At the HSE06-D3//r2SCAN+rVV10 level, aniline adsorbed on fluorinated monoclinic HfO2(-111), with 18.3 F per nm² (molecularly adsorbed at 0.76 per nm²) (remark: not checked against measurements; the surface is metastable, as it has a lower form; a bond of the surface opens) shows an energy of adsorption, negative when adsorption is favorable of -1.77 eV.